Task: estimate the r²SCAN with semicore states result for an O atom (bonded to 2 In and 1 Ga at 1.84 to 2.10 Å) in amorphous InGaZnO4 of low density (5.53 g/cm³) (defect-free, quenched sample 3) (remark: such values missed their lab check; a learned potential made the glass).
Answer: ¹⁷O C_Q 6.01 MHz